First-principles data

MoSe4Zr (space group P-6m2), constrained to the TiMoSe4 lattice | LDA | density of states within about 0.2 eV of the Fermi level 0.306 states/eV per atom
Si6VWZr (space group Fmm2) | HSE | density of states within about 0.2 eV of the Fermi level 0.192 states/eV per atom
NbTiGe2 (space group P2/m), on the lattice of HfTiGe2 | HSE | density of states within about 0.2 eV of the Fermi level 0.420 states/eV per atom | mean Fermi velocity 4.977 10⁵ m/s
InPt2Si2 (space group C2/m) | LDA | density of states within about 0.2 eV of the Fermi level 0.247 states/eV per atom
CaPPt (space group I41md) | r2SCAN+rVV10 | density of states within about 0.2 eV of the Fermi level 0.310 states/eV per atom
MgRh3B (space group Pm-3m) | LDA | density of states within about 0.2 eV of the Fermi level 0.741 states/eV per atom | shear modulus (Hill average) 112.9 GPa | Young's modulus (Hill average) 287.8 GPa | elastic constant C11 449.9 GPa | elastic constant C12 94.29 GPa | elastic constant C44 82.60 GPa
As4SbY5 (space group Immm), constrained to the Sc5SbAs4 lattice | AM05 | density of states within about 0.2 eV of the Fermi level 0.148 states/eV per atom
MoRu (space group Pmma), on the lattice of MoPt | r²SCAN | density of states within about 0.2 eV of the Fermi level 1.331 states/eV per atom
RuY3Zn2 (space group P4/mmm) | LDA | density of states within about 0.2 eV of the Fermi level 0.814 states/eV per atom
N2NbV (space group Imm2) | WC | density of states within about 0.2 eV of the Fermi level 0.159 states/eV per atom | mean Fermi velocity 2.656 10⁵ m/s
CoMn2Zn (space group P4mm) | PBEsol+SOC | density of states within about 0.2 eV of the Fermi level 1.085 states/eV per atom | largest spin moment on one atom 3.285 μB | largest orbital moment on one atom, in size 0.040 μB
CaIrSn (space group P4/nmm), +3% isotropic strain within the (001) plane | GGA-PBEsol | density of states within about 0.2 eV of the Fermi level 0.559 states/eV per atom | energy relative to the unstrained cell 19.63 meV/atom | mean in-plane stress, positive in tension 4.348 GPa